| Crystal | Space group | Method | Volume [Å³ per atom] |
|---|---|---|---|
| tetragonal ThPt₂ | I4/mmm | r²SCAN | 21.1 |
| cubic Sc₅CuSe₈ | F4̄3m | HSE06 | 24.5 |
| tetragonal FeCo₂Pt₃Ni₂ | P4mm | SevenNet-0 (machine-learned potential) | 12.8 |
| rhombohedral RbCrSe₂ | R3m | PET-OMat-S (machine-learned potential) | 25.3 |